Calculated properties

| Crystal | Space group | System | Method | Remark | Result |
|---|---|---|---|---|---|
| tetragonal ordered Ta0.8Nb0.2Ir | P4/mmm, #123 | - | OFR2 | doubtful: it includes the strain energy of another functional's geometry | energy of formation -0.59 eV per atom |
| tetragonal Fe4Pt5(110) surface | I4/mmm, #139 | film thickness 17.0 Å | PET-OMat-S (machine-learned potential) | - | surface energy 2.28 J/m² |
| monoclinic Cs2TeO2F4(010) surface | C2/m, #12 | film thickness 9.4 Å | GGA-PBEsol | - | electron affinity 3.26 eV |
| orthorhombic Cr5Fe3(010) surface | Cmmm, #65 | film thickness 9.9 Å | MEAM (force field) | - | surface energy 2.28 J/m² |
| Sr2Ni3 | P-3m1 | (10-10) surface, 7.0 Å film | GGA-PBEsol | - | work function 2.96 eV |
| Hg2SiS4 | I-42m | (101) surface, 15.1 Å film | GGA-PBEsol | - | ionization potential 6.21 eV |
| tetragonal SrSnS2F | P4/nmm, #129 | - | HSE06 | - | density of states within about 0.4 eV of the Fermi level 0.137 states/eV per atom |
| monoclinic Ti3Nb2Ru5 | P2/m, #10 | - | GGA-PBEsol | - | volume 14.7 Å³ per atom |
| tetragonal MgLaPdSi2(100) surface | I-4m2, #119 | film thickness 10.4 Å | HSE06 | - | calculated band gap 0.00 eV |
| tetragonal YAgIn5 | P4/mmm, #123 | Cd_In defect (12-fold site), substituted fraction x = 1/20 | LDA | - | density of states within about 0.4 eV of the Fermi level 0.428 states/eV per atom |
| trigonal InGa5Sb6 | P3m1, #156 | V_Sb^{0} defect (site 1 of 6), 36-atom simulation cell, with respect to the elemental phases | r2SCAN+D4 | doubtful | defect formation energy 3.16 eV |
| hexagonal Sc4As3Te | P63/mmc, #194 | Bi_As defect (site 1 of 2), 16.7% Bi-doped | r2SCAN+SOC | - | density of states within about 0.4 eV of the Fermi level 0.372 states/eV per atom |
| trigonal Sr3Pd4Bi2Sb2 | P-3m1, #164 | In_Bi defect, substituted fraction x = 1/8 | r²SCAN | - | lattice constant a 4.779 Å; lattice constant c 14.27 Å; mean distance from the doped site to its 4 nearest neighbours 2.870 Å; change in volume per atom -0.273 % |
| tetragonal ordered Ti2Ge0.5Si0.5 | P4/mcc, #124 | V_Ti^{0} defect, 24-atom simulation cell, with respect to the elemental phases | PET-OMat-S (machine-learned potential) | - | defect formation energy 3.23 eV |
| monoclinic Lu2AlNbO7 | Cm, #8 | V_O^{0} defect (site 4 of 5), 33-atom simulation cell, with respect to the elemental phases | r²SCAN | - | defect formation energy 6.29 eV |
| cubic Ti6Ga2C(111) surface | Fm-3m, #225 | film thickness 9.4 Å | GGA-PBEsol | - | net moment 0.26 μB per atom |